| formula | symmetry | method | result |
|---|---|---|---|
| GaInMgTe4 | I-4, tetragonal | r²SCAN+rVV10 | mass per unit volume 5.03 g/cc; energy above the lowest-energy combination of other phases 6 meV per atom; crystal binding energy relative to isolated atoms 3.09 eV per atom |
| Au2PbSeS | P41, tetragonal | r²SCAN+rVV10 | mass per unit volume 9.53 g/cc; crystal binding energy relative to isolated atoms 3.56 eV per atom |